First-principles data

BEEF-vdW on rescaled rev-vdW-DF2 geometries gives H in place of one Nb atom 4.6 Å below the Nb(110) surface (H sits at the side of the vacancy, whose formation is included) (remark: the same calculation in rev-vdW-DF2 missed its lab check on pure metals) a substitution energy of H for Nb, H from gaseous ½ H2, Nb returned to solid Nb of 2.24 eV.
BEEF-vdW on rescaled rev-vdW-DF2 geometries gives Si/Ti-terminated TiSi(210) with one Si atom 3.4 Å below the surface replaced by Pt (in the b < c < a setting) (remark: the same calculation in rev-vdW-DF2 missed its lab check on pure metals) a ΔE_sub (Pt from Pt(s), Si to Si(s)) of 0.62 eV and an energy of the impurity at this site relative to the same kind of site 5.0 Å deep (negative means more stable here) of -0.04 eV.
RPBE on rescaled rev-vdW-DF2 geometries gives Sc substituting for one Si atom in the outermost atomic layer of Si-terminated ZrSi2(021) (b > a > c) (remark: the same calculation in rev-vdW-DF2 missed its lab check on pure metals) a ΔE_sub (Sc from Sc(s), Si to Si(s)) of 0.68 eV and an energy of the impurity at this site relative to the same kind of site 5.6 Å deep (negative means more stable here) of -0.60 eV.
RPBE on rescaled rev-vdW-DF2 geometries predicts that one Mg atom replacing an Ni atom in the topmost plane of the spin-polarized, ferromagnetic Ni(100) surface (remark: the same calculation in rev-vdW-DF2 missed its lab check on pure metals) has a Mg-for-Ni substitutional energy E_subst (reference states: pure solid Mg, pure ferromagnetic solid Ni) of -1.03 eV and an energy of the impurity at this site relative to the same kind of site 5.2 Å deep (negative means more stable here) of -0.89 eV.
rev-vdW-DF2 predicts that the CoSi(100) slab with one Pd atom substituted at the Si site 0.6 Å below its Co/Si-terminated surface (remark: this method missed its lab check on pure metals; the clean slab may be magnetic) has a ΔE_sub (Pd from Pd(s), Si to Si(s)) of 1.62 eV.
RPBE on r2SCAN geometries predicts that P on Ta's site in amorphous TaB2 (mean over sites) (remark: not checked against measurements; a learned potential made the glass) has a substitutional defect formation energy (bulk P and bulk Ta reservoirs) of 3.12 eV.
RPBE on r2SCAN geometries predicts that substitutional silver on an zirconium site in a-Ni50Zr50 (average over sites) (remark: not checked against measurements; a learned potential made the glass; only 2 sites gave a value) has a substitutional defect formation energy (bulk Ag and bulk Zr reservoirs) of 0.48 eV.
rev-vdW-DF2 predicts that Pd substituting for one Ti atom 2.8 Å beneath the Si/Ti-terminated (131) surface of C54 TiSi2 (shortest axis a, longest axis c) (remark: this method missed its lab check on pure metals) has a ΔE_sub (Pd from Pd(s), Ti to Ti(s)) of 1.42 eV and an energy of the impurity at this site relative to the same kind of site 4.6 Å deep (negative means more stable here) of 0.22 eV.